NiTe (nickel(II) telluride) (space group R3m, no. 160), (11-20)-oriented surface, non-spin-polarized | DFT-r2SCAN | vacuum work function 4.7 eV